Calculated properties

Crystal  Space group  System  Method  Remark  Electron affinity [eV]  measured
InSbSeTe2  R-3m  sheet, 2 layers  rev-vdW-DF2  -  4.59  -
AgCl  P42/mnm, tetragonal  (100) facet, 14.1 Å film  PBEsol+D3(BJ)  -  4.97  AgCl (Fm-3m): electron affinity = 3 eV
VNICl3  -  S_Cl (site 3 of 3) in a sheet, 5.56% S  LDA  doubtful  6.08  -
Lu2MoO6  I-42m, tetragonal  (101) facet, 11.6 Å film  HSE  -  2.75  -